compound & space group & functional & normalized volume derivative of the magnetic moment, (V/M)(dM/dV) & hydrostatic bulk modulus [GPa] \\
\hline
tetragonal Cu$_{3}$Pt$_{4}$Cr & #139 & DFT-r2SCAN & 0.81 & 209 \\
monoclinic RbO$_{8}$ & #12 & r²SCAN+rVV10 & 0.28 & 14.4 \\
trigonal MoNb$_{2}$Sr$_{3}$O$_{9}$ & #164 & r²SCAN+U & 0.83 & 177 \\
Zr3Fe2Zn3 & P-62m & DFT-r2SCAN & 1.57 & 106 \\